Calculated properties

HfIr3 on ZnO(0001) | r2SCAN | interfacial energy -0.11 J m-2
TaMoN/InAlP2(001) | r2SCAN | interfacial energy 0.32 J m-2
Ti2AlN/CdSe(10-10) | r2SCAN | interfacial energy -1.05 J m-2
Mo/CdZnTe2(001) | r2SCAN | interfacial energy 1.34 J m-2
Nb3Pt/c-BN(001) | r2SCAN | interfacial energy 2.95 J m-2
TiCr2/β-Ga2O3(001) | r2SCAN | interfacial energy -1.56 J m-2
TiC/Ga2AsSb(001) | r2SCAN | interfacial energy 1.05 J m-2
Nb6C5/ZnO(0001) | r2SCAN | interfacial energy -1.26 J m-2